Computed values

- Sr3Fe2O5Cl2 in I4/mmm, (001) surface, ending in Cl over Sr, from the bulk band edges: HSE06 electron affinity (EA) 2.99 eV